Calculated properties

formula	space group	case	experiment	theory	remark	result
FeCo2Ni9	P4/mmm	at 4 GPa	-	DFT-PBEsol	-	elastic stiffness c13 205.2 GPa; elastic stiffness c33 346.9 GPa; elastic stiffness c44 166.3 GPa; maximum local spin moment 2.769 μB; ν_VRH 0.297; polycrystalline P-wave velocity 6.596 km/s
TiMnInC	P6_3mc	-	-	DFT-PBEsol	-	elastic stiffness c13 88.92 GPa; elastic stiffness c33 251.3 GPa; elastic stiffness c44 91.68 GPa; maximum local spin moment 1.159 μB; ν_VRH 0.245; polycrystalline P-wave velocity 6.165 km/s
manganese monoboride	I4_1/amd	-	-	DFT-PBEsol	-	elastic stiffness c13 169.8 GPa; elastic stiffness c33 580.5 GPa; elastic stiffness c44 200.3 GPa; maximum local spin moment 1.485 μB; ν_VRH 0.222; polycrystalline P-wave velocity 8.628 km/s
magnesium tin nitride	R-3m	-	-	DFT-r2SCAN	-	elastic stiffness c13 55.36 GPa; elastic stiffness c33 365.5 GPa; elastic stiffness c44 106.0 GPa; ν_VRH 0.204; polycrystalline P-wave velocity 7.450 km/s; speed of sound (shear waves, polycrystal) 4.541 km/s
TaAg	P4/mmm	-	-	DFT-r2SCAN	-	elastic stiffness c13 145.0 GPa; elastic stiffness c33 214.4 GPa; elastic stiffness c44 97.24 GPa; ν_VRH 0.369; polycrystalline P-wave velocity 4.120 km/s; speed of sound (shear waves, polycrystal) 1.880 km/s
ordered FrNa0.5Li0.5Te	P-4m2	-	-	DFT-PBEsol	-	elastic stiffness c13 12.75 GPa; elastic stiffness c33 24.99 GPa; elastic stiffness c44 6.43 GPa; ν_VRH 0.291; polycrystalline P-wave velocity 2.283 km/s; speed of sound (shear waves, polycrystal) 1.240 km/s
ordered Mg0.5Cd0.5S	P-4m2	-	-	DFT (LDA)	-	elastic stiffness c13 55.28 GPa; elastic stiffness c33 71.35 GPa; elastic stiffness c44 25.84 GPa; ν_VRH 0.371; polycrystalline P-wave velocity 4.885 km/s; speed of sound (shear waves, polycrystal) 2.213 km/s
MgAg2TiSe4	I-4	-	-	HSE12s	-	elastic stiffness c13 42.51 GPa; elastic stiffness c33 57.04 GPa; elastic stiffness c44 14.73 GPa; ν_VRH 0.384; polycrystalline P-wave velocity 3.673 km/s; speed of sound (shear waves, polycrystal) 1.592 km/s
Sr4Sb2O	I4mm	-	-	DFT-r2SCAN	-	elastic stiffness c13 25.22 GPa; elastic stiffness c33 55.38 GPa; elastic stiffness c44 26.88 GPa; ν_VRH 0.224; polycrystalline P-wave velocity 4.117 km/s; speed of sound (shear waves, polycrystal) 2.456 km/s
tantalum monosulfide	P6_3/mmc	-	-	DFT-PBEsol	-	elastic stiffness c13 167.9 GPa; elastic stiffness c33 365.8 GPa; elastic stiffness c44 189.9 GPa; ν_VRH 0.292; polycrystalline P-wave velocity 5.502 km/s; speed of sound (shear waves, polycrystal) 2.980 km/s
CaMgOS	P6_3mc	-	-	DFT-PBEsol	-	elastic stiffness c13 50.39 GPa; elastic stiffness c33 111.4 GPa; elastic stiffness c44 38.76 GPa; ν_VRH 0.286; polycrystalline P-wave velocity 6.791 km/s; speed of sound (shear waves, polycrystal) 3.715 km/s
LaAsS4	I4_1/a	-	-	DFT-r2SCAN	-	elastic stiffness c13 43.68 GPa; elastic stiffness c33 82.71 GPa; elastic stiffness c44 20.78 GPa; ν_VRH 0.344; polycrystalline P-wave velocity 4.813 km/s; speed of sound (shear waves, polycrystal) 2.345 km/s
LiRhS2	R-3m	-	-	DFT-PBEsol	-	elastic stiffness c13 43.41 GPa; elastic stiffness c33 76.88 GPa; elastic stiffness c44 21.30 GPa; ν_VRH 0.307; polycrystalline P-wave velocity 4.978 km/s; speed of sound (shear waves, polycrystal) 2.626 km/s
LiHg2AlSe4	I-4	-	-	DFT-r2SCAN	-	elastic stiffness c13 36.77 GPa; elastic stiffness c33 57.58 GPa; elastic stiffness c44 22.05 GPa; ν_VRH 0.332; polycrystalline P-wave velocity 3.337 km/s; speed of sound (shear waves, polycrystal) 1.675 km/s
CsNa2SbSe4	I-42m	-	-	DFT-PBEsol	-	elastic stiffness c13 10.83 GPa; elastic stiffness c33 20.64 GPa; elastic stiffness c44 5.79 GPa; ν_VRH 0.323; polycrystalline P-wave velocity 2.693 km/s; speed of sound (shear waves, polycrystal) 1.377 km/s
Fe3Ir4Si	I4/mmm	-	-	DFT-PBEsol	not the ground state	elastic stiffness c13 230.4 GPa; elastic stiffness c33 374.9 GPa; elastic stiffness c44 138.0 GPa; maximum local spin moment 2.670 μB; ν_VRH 0.309; polycrystalline P-wave velocity 4.990 km/s
RbInAsH	P6_3mc	-	-	DFT-r2SCAN	-	elastic stiffness c13 15.42 GPa; elastic stiffness c33 37.89 GPa; elastic stiffness c44 19.67 GPa; ν_VRH 0.234; polycrystalline P-wave velocity 3.593 km/s; speed of sound (shear waves, polycrystal) 2.116 km/s
neptunium monoantimonide	P4/mmm	-	NpSb (NaCl type, Fm-3m): ordered moment 2.5 μB (for Np)	DFT-HSE06	doubtful: it relaxed to a cell whose proportions differ from the given one's by over 8%	elastic stiffness c13 37.94 GPa; elastic stiffness c33 113.4 GPa; elastic stiffness c44 27.74 GPa; maximum local spin moment 4.024 μB; ν_VRH 0.297; polycrystalline P-wave velocity 3.149 km/s
ZrGaAl2	P4/mmm	-	-	DFT (LDA)	-	elastic stiffness c13 73.86 GPa; elastic stiffness c33 163.7 GPa; elastic stiffness c44 66.98 GPa; ν_VRH 0.270; polycrystalline P-wave velocity 5.949 km/s; speed of sound (shear waves, polycrystal) 3.338 km/s
MnFe2PdNi2	P4mm	-	-	DFT-PBEsol	-	elastic stiffness c13 159.3 GPa; elastic stiffness c33 276.7 GPa; elastic stiffness c44 118.1 GPa; maximum local spin moment 3.369 μB; ν_VRH 0.298; polycrystalline P-wave velocity 5.635 km/s
CoRh4Ni2Cu	P4mm	-	-	DFT-PBEsol	-	elastic stiffness c13 196.6 GPa; elastic stiffness c33 308.0 GPa; elastic stiffness c44 153.7 GPa; maximum local spin moment 1.427 μB; ν_VRH 0.299; polycrystalline P-wave velocity 5.928 km/s
Ni2AuIn	P4/mmm	-	-	DFT-PBEsol	-	elastic stiffness c13 148.2 GPa; elastic stiffness c33 210.9 GPa; elastic stiffness c44 98.78 GPa; ν_VRH 0.327; polycrystalline P-wave velocity 4.567 km/s; speed of sound (shear waves, polycrystal) 2.317 km/s
SrPb2Te3	P-3m1	-	-	DFT (LDA)	-	elastic stiffness c13 36.82 GPa; elastic stiffness c33 66.06 GPa; elastic stiffness c44 42.20 GPa; ν_VRH 0.267; polycrystalline P-wave velocity 3.300 km/s; speed of sound (shear waves, polycrystal) 1.860 km/s
Sr2RhMnN	P4/mmm	-	-	DFT-PBEsol	-	elastic stiffness c13 36.07 GPa; elastic stiffness c33 275.6 GPa; elastic stiffness c44 33.94 GPa; maximum local spin moment 3.982 μB; ν_VRH 0.278; polycrystalline P-wave velocity 4.554 km/s